DFT results

With PBEsol ΔSCF on r2SCAN+rVV10 geometries, we obtain for a surface Al atom (bonded to 3 O, and to Cl of the adsorbate; 0.4 Å above the adsorbate-free surface's top heavy atom; one of 2 alike) beside the adsorbed product of the step HfCl4 → HfCl3* + Cl* on clean α-Al2O3(0001) surface (at a coverage of 0.73/nm²) (remark: its lab check passed, but had no case like this; its calibration, in a metal, may not carry over; the product may have lower forms) an Al 2p3/2 BE (vs. E_vac of the adsorbate-free surface, one-point calibration to experiment) of 78.58 eV.
With r2SCAN ΔSCF on r2SCAN+rVV10 geometries, we obtain for a surface Al atom (bonded to 3 N, and to C of the adsorbate; 0.1 Å below the adsorbate-free surface's top heavy atom) beside the adsorbed product of the step SiMe3(NMe2) → SiMe3* + NMe2* on clean (10-10) surface of AlN (at a coverage of 1.08/nm²) (remark: its lab check passed, but had no case like this; its calibration, in a metal, may not carry over; the product may have lower forms) an Al 2p3/2 BE (vs. E_vac of the adsorbate-free surface, one-point calibration to experiment) of 78.20 eV.